Calculated properties

ωB97X-D3(BJ) gives gaseous CrF4⁻ (quartet, anion of: chromium tetrafluoride) a shortest distance from the central chromium atom to a ligand fluorine atom of 1.795 Å, a longest Cr(center)–F(ligand) distance of 1.854 Å, a smallest angle subtended at chromium by two bonded fluorine atoms of 102 ° and a maximum bond angle θ(F-Cr-F) of 135 °.